DFT results

Q: What does HSE06 ΔSCF on r2SCAN+rVV10 geometries give for a C atom (bonded to O and 2 C, and to O of the surface) of intact adsorbed hexafluoroacetylacetone (enol) on non-crystalline HfO2 carrying 6.7 fluorine atoms per nm² of surface (coverage = 0.84/nm2) (remark: not checked against measurements; one small patch, and a learned potential made the glass; the surface is metastable, as it has a lower form; a bond of the surface opens)?
A: The C 1s core-level shift vs. gas-phase hexafluoroacetylacetone (reference C bonded to O and 2 C, 1.31, 1.36 and 1.52 Å from its non-H neighbours) is -0.08 eV.

Task: estimate the transition-state theory on rev-vdW-DF2//r2SCAN+rVV10 result for the reaction B(CH3)3(g) → B(CH3)2* + CH3* (dissociative adsorption) at two neighbouring top atoms (bare C and bare C) on otherwise hydrogen-terminated diamond(111) (periodic surface cell, 0.88 nm²) (remark: r2SCAN+rVV10 missed its lab check on barriers; a spin crossing wasn't calculated; a structure isn't fully relaxed; its electronic state is in doubt).
Answer: log10(rate/s⁻¹) per free site from the gas at 1 Torr, 700 °C 0.3, log10(rate/s⁻¹) per free site from the gas at 1 Torr, 900 °C 0.2 and log10(rate/s⁻¹) per free site from the gas at 1 Torr, 1100 °C 0.1

Q: What does RPBE give for HfSi2 (Cmcm) (C49 structure, axes c < a < b, in tension along [100], other stresses relaxed) (remark: past the first instability in r2SCAN)?
A: The tensile stress (true) at 12.5% extension is 16.7 GPa, the tensile stress (true) at 15% extension is 18.6 GPa, the tensile stress (true) at 17.5% extension is 19.9 GPa, the tensile stress (true) at 20% extension is 20.8 GPa, the tensile stress (true) at 21% extension is 20.9 GPa and the tensile stress (true) at 22.5% extension is 20.7 GPa.

Task: estimate the r2SCAN+rVV10 result for the reaction Na-O + H2 → Na-H + H-O of one molecule with one Na-O bond in Na2Si2O5 in non-crystalline form (at one 2.41 Å bond picked for a low transition state, with the attacked Na bonded to 4 O, and the leaving O to 1 Si and 4 Na at angles of 76°, 89°, 112° and 137° to the bond) (remark: a learned potential made the glass).
Answer: zero-point vibrational energy correction for the pre-reactive complex with respect to the separated molecule and glass 0.14 eV